Calculated properties

TaHf2S4Se2 [P3m1]; HSE06+D3(BJ); D(E) averaged from about 0.2 eV below to about 0.2 eV above EF: 0.232 states/eV per atom
GaAl3AsSb3 [P3m1, trigonal], +2% biaxial strain in the (10-10) plane; LDA (remark: doubtful: the k-mesh, or the interpolation on it, may be too coarse); D(E) averaged from about 0.2 eV below to about 0.2 eV above EF: 0.033 states/eV per atom
VRe [Imma, orthorhombic], on the lattice of VCr; BLYP; D(E) averaged from about 0.2 eV below to about 0.2 eV above EF: 0.524 states/eV per atom; average Fermi velocity: 6.569 10⁵ m/s
Y2NiZn [P21/m], +1.6% uniaxial strain along [001]; PBEsol; D(E) averaged from about 0.2 eV below to about 0.2 eV above EF: 0.866 states/eV per atom; strain energy: 0.383 meV per atom; longitudinal stress in uniaxial tension (+) or compression (−): 0.396 GPa
Sr2Pd4As3Pb [P-4m2, tetragonal], -2.25% biaxial strain in the (110) plane, other dimensions held; PBEsol; D(E) averaged from about 0.2 eV below to about 0.2 eV above EF: 0.532 states/eV per atom; direction-averaged in-plane stress σip (positive for tension): -5.388 GPa
HfZr2S2Te4 [Cm, monoclinic]; optB88-vdW; D(E) averaged from about 0.2 eV below to about 0.2 eV above EF: 0.212 states/eV per atom
V5RuSi2 [P-4m2]; WC; D(E) averaged from about 0.2 eV below to about 0.2 eV above EF: 0.529 states/eV per atom
K2BaPtO4 [I-4m2]; r²SCAN+rVV10 (remark: doubtful: a missing or small moment may come from starting with too little spin, or none); D(E) averaged from about 0.2 eV below to about 0.2 eV above EF: 1.386 states/eV per atom
vanadium diarsenide [I4/mmm, tetragonal]; r²SCAN+SOC; D(E) averaged from about 0.2 eV below to about 0.2 eV above EF: 0.620 states/eV per atom
RuBi2 [Fm-3m, cubic]; r2SCAN; D(E) averaged from about 0.2 eV below to about 0.2 eV above EF: 0.655 states/eV per atom; average Fermi velocity: 5.824 10⁵ m/s; energy difference ΔE with respect to the C2/m phase: 111.4 meV per atom
InAl3N3Sb [Cm, monoclinic]; r²SCAN+D4+SOC; D(E) averaged from about 0.2 eV below to about 0.2 eV above EF: 0.196 states/eV per atom
BaZnCdGa2 [Imm2], on the lattice of BaZnInGa2; HSE12s; D(E) averaged from about 0.2 eV below to about 0.2 eV above EF: 0.374 states/eV per atom